{"formula": "monoclinic ordered PbGe0.5Si2.5", "sg": "Cm, #8", "xc": "PET-OMAD-S (machine-learned potential)", "volume [Å³/atom]": 24.6}
{"formula": "monoclinic Mo7CrN8", "sg": "Cm, #8", "xc": "DFT-LDA", "remark": "doubtful: it includes the strain energy of another functional's geometry", "energy of formation [eV/atom]": -0.83}